Calculated properties

Q: What does MACE-MPA-0 (machine-learned potential) give for tetragonal SnGe₂SiTe₈ (P-4) (remark: without LO-TO splitting)?
A: The top optical phonon is 322 cm-1.

Q: What does MACE-MPA-0 (machine-learned potential) give for monoclinic Zn₃SeTe₂ (C2/c) (remark: without LO-TO splitting)?
A: The top optical phonon is 181 cm-1.

Q: What does PET-OMat-S (machine-learned potential) give for tetragonal Sc₅PdAl₄ (P4/mmm) (remark: without LO-TO splitting)?
A: The top optical phonon is 277 cm-1.

Q: What does HSE03 give for tetragonal YTiNbIr₂ (I-4m2) (remark: without LO-TO splitting)?
A: The top optical phonon is 287 cm-1.

Q: What does MACE-MPA-0 (machine-learned potential) give for monoclinic WNi₃ (P2₁/m) (remark: without LO-TO splitting)?
A: The top optical phonon is 251 cm-1.

Q: What does MACE-MPA-0 (machine-learned potential) give for tetragonal CrCo₅ (P4/mmm) (remark: without LO-TO splitting)?
A: The top optical phonon is 226 cm-1.

Task: estimate the PET-OMat-S (machine-learned potential) result for orthorhombic SrBiCuS₂Se (Cmcm) (remark: without LO-TO splitting).
Answer: top optical phonon 250 cm-1

Q: What does MACE-MPA-0 (machine-learned potential) give for hexagonal Hf₃In (P6₃/mmc) (remark: without LO-TO splitting)?
A: The top optical phonon is 129 cm-1.